* Al7Sb2Te8 (C2), (11-1) surface: r2SCAN+rVV10 surface energy 0.34 J/m²
* Sc₂Hf₂GeSe₈ (C2/m): r²SCAN formation energy -1.47 eV per atom
* PdCuSb₂ (P-3m1), (10-11) surface: r²SCAN surface energy 0.72 J/m²
* Nb5WOs2 (P3121), (20-21) surface: r²SCAN surface energy 3.09 J/m²